Simulation summary

Calculations on the reaction MoO2(acac)2 → MoO(acac)2* + O* (MoO2(acac)2 = bis(acetylacetonato)dioxomolybdenum) at a full inhibitor layer of acetic acid (bound by AcOH → C2H3O2* + ½ H2; 7.4 per nm²) on clean W(110) surface (surface cell area 1.48 nm²) with rev-vdW-DF2//r2SCAN+rVV10 (remark: not checked against measurements; from a constrained structure, not a true saddle; the inhibitors move aside, over an unknown barrier) yield a saddle-point energy relative to the isolated reactants of 4.16 eV, an energy barrier with respect to the adsorbed state of 4.86 eV and a ΔETS, inhibited minus uninhibited surface, each at its best site of 9.66 eV.
Calculations on the reaction [C6H5N]H* + MoO2(acac)2 → [C6H5N]MoO2(acac)* + Hacac (MoO2(acac)2 = bis(acetylacetonato)dioxomolybdenum) at a full inhibitor layer of aniline (bound by aniline + OH* → C6H6N* + H2O; 4.5 per nm²) on amorphous Al₂O₃ with 7.2 OH/nm² (A = 1.11 nm², P = 10 Pa) with transition-state theory on rev-vdW-DF2//r2SCAN+rVV10 (remark: not checked against measurements; crowded by its periodic images; from a constrained structure, not a true saddle; one patch of a glass that a learned potential made; the slab has a lower form; with estimated vibrations) yield an Arrhenius Ea of the reaction from the adsorbed state at 250 °C of 4.77 eV and a log k (base 10, k in s⁻¹) for the surface reaction from the adsorbed state at 250 °C of -35.8.
With transition-state theory on r2SCAN+rVV10, we obtain for the reaction [C4H7O2]* + HfCl4 → Cl* + [C4H7O2]HfCl3* at a full inhibitor layer of butanoic acid (bound by nPrCOOH + OH* → C4H7O2* + H2O; 5.0 per nm²) on amorphous HfO2 with 6.7 OH per nm² (1.19 nm² cell, gas at 10 Pa) (remark: not checked against measurements; a higher saddle may lie on the way; an unconfirmed saddle; one patch of a glass that a learned potential made; with estimated vibrations) a log10 of the prefactor of the reaction from the adsorbed state in s⁻¹ at 250 °C of 11.4 and a log k (base 10, k in s⁻¹) for the surface reaction from the adsorbed state at 250 °C of 5.6.
Calculations on the reaction N-H* + HfCp(NMe2)3 → N-Hf(C5H5)(NMe2)2* + HNMe2 (HfCp(NMe2)3 = (cyclopentadienyl)tris(dimethylamido)hafnium) on amorphous Si3N4 with 4.3 NH2 and 4.3 NH per nm² (1.16 nm² cell) with rev-vdW-DF2//r2SCAN+rVV10 (remark: r2SCAN+rVV10 missed its lab check on barriers; a lower, reacted state exists; its edge-sharing tetrahedra may be unusually reactive; one patch of a glass that a learned potential made; the slab has a lower form) yield an energy barrier with respect to the adsorbed state of 0.66 eV.
With r2SCAN+rVV10, we obtain for the reaction PC4H10O3* → C4H8 + PH2O3* at a full inhibitor layer of butylphosphonic acid (bound by BuPO3H2 → PC4H10O3* + ½ H2; 5.6 per nm²) on clean TiN(100) surface (surface cell area 1.78 nm²) (remark: other bonds change too; the saddle may be that of another motion) a dTS(P–C) of the bond cleaved in the reaction of 2.66 angstrom and a lower bound on the imaginary frequency of the transition state of 1113 cm⁻¹.
Calculations on the reaction O-H* + Ir(MeCp)(chd) → O-Ir(MeCp)(chd·H)* (Ir(MeCp)(chd) = (1,3-cyclohexadiene)(methylcyclopentadienyl)iridium) at a full inhibitor layer of (dimethylamino)trimethylsilane (bound by SiMe3(NMe2) + H* → SiC3H9* + C2H7N; 2.8 per nm²) on amorphous SiO₂ with 4.1 OH/nm² (A = 1.45 nm², P = 10 Pa) with transition-state theory on r2SCAN+rVV10 (remark: not checked against measurements; from a constrained structure, not a true saddle; one patch of a glass that a learned potential made; the slab has a lower form; with estimated vibrations) yield a log10 of the prefactor of the reaction from the adsorbed state in s⁻¹ at 250 °C of 12.7 and a log k (base 10, k in s⁻¹) for the surface reaction from the adsorbed state at 250 °C of -39.7.
Calculations on the reaction Ru(tmm)(CO)3 → Ru(tmm)(CO)2* + CO* (Ru(tmm)(CO)3 = tricarbonyl(trimethylenemethane)ruthenium) at a full inhibitor layer of (dimethylamino)trimethylsilane (bound by SiMe3(NMe2) → SiC3H9* + C2H6N*; 1.1 per nm²), less one molecule per cell, on Ru(0001), with a quarter layer of O in hcp hollows (2×2) (1.76 nm² cell) with r2SCAN+rVV10 yield a min of the two reacting Ru-C distances at the TS of 2.14 angstrom, a longer of the two reacting Ru-C distances at the TS of 2.15 angstrom and a distance between the two reacting ruthenium atoms at the transition state of 2.68 angstrom.
Calculations on the reaction [C7H8N]* + HfCl4 → Cl* + [C7H8N]HfCl3 at a full inhibitor layer of p-toluidine (bound by toluidine → C7H8N* + ½ H2; 4.0 per nm²), less one molecule per cell, on clean Cu(111) surface (surface cell area 1.48 nm²) with r2SCAN+rVV10 (remark: not checked against measurements) yield an overall energy change of reaction from isolated reactants to isolated products of 0.27 eV.
Calculations on MoCl5 adsorbed on a full inhibitor layer of (dimethylamino)trimethylsilane (bound by SiMe3(NMe2) → SiC3H9* + C2H6N*; 1.1 per nm²) on 0.50 ML O/Mo(110) in the (2×1) phase (3-fold hollow sites) (surface cell area 1.82 nm²) with transition-state theory on r2SCAN+rVV10 (remark: not checked against measurements; with estimated vibrations) yield an Arrhenius activation energy for molecular desorption (400 °C) of 2.89 eV, a log10 A (s⁻¹), molecular desorption, 400 °C of 17.7, a decadic logarithm of the molecular desorption rate constant in s⁻¹ at 250 °C of -10.2, a decadic logarithm of the molecular desorption rate constant in s⁻¹ at 400 °C of -4.0 and a decadic logarithm of the molecular desorption rate constant in s⁻¹ at 550 °C of 0.0.